Within HSE06 ΔSCF on r2SCAN+rVV10 geometries, a surface Al atom (bonded to 5 O, and to N of the adsorbate; 2.0 Å below the adsorbate-free surface's top heavy atom) beside intact adsorbed aniline on amorphous Al2O3 with 7.2 OH groups/nm² (coverage 0.90 per nm²) (remark: one small patch, and a learned potential made the glass; the surface is metastable, as it has a lower form) is found to have a core-level Al 2p3/2 binding-energy shift (relative to the substrate's own line) of 0.57 eV.